DFT results

HISS predicts that H-decorated O vacancy near the interface of amorphous SiO₂ on amorphous InGaZnO₄ (interface model 2) (6.6 Å into the amorphous InGaZnO4 from interface 1) (remark: one site in one model; one charge is only metastable; the passivant doesn't stay bonded at the defect; includes a wider rearrangement of the stack; its depth differs with its charge; the same calculation in HSE06 missed its lab check) has a Fermi level above the amorphous InGaZnO₄ VBM at which charge states +3 and +2 have equal formation energy of 4.70 eV.
HISS predicts that oxygen vacancy near the a-Al₂O₃/a-InGaZnO₄ interface (6.6 Å into the amorphous InGaZnO4 from interface 2) (remark: one site in one model; a metastable level in HSE06; the glass itself may hold the carrier; includes a wider rearrangement of the stack; the same calculation in HSE06 missed its lab check) has a Fermi level above the amorphous InGaZnO₄ VBM at which charge states +1 and 0 have equal formation energy of 2.84 eV.